Simulation summary

According to PBE0-D3(BJ)//ωB97X-D3(BJ), the gas-phase dissociative ionization e⁻ + AlBr2I → AlBrI⁺ + Br + 2 e⁻ (remark: not checked against measurements) has a 0 K thermochemical limit for the reaction of 11.50 eV.